{"compound": "TaNb2VIr4Ge4", "space_group": "Pmm2, #25", "system": "element: Ir", "method": "r2SCAN, calibrated", "chemical isomer shift of iridium-193 [mm/s]": 1.29}
{"compound": "Ba6IrAu", "space_group": "R3, #146", "system": "element: Ir", "method": "r2SCAN, calibrated", "chemical isomer shift of iridium-193 [mm/s]": 3.22}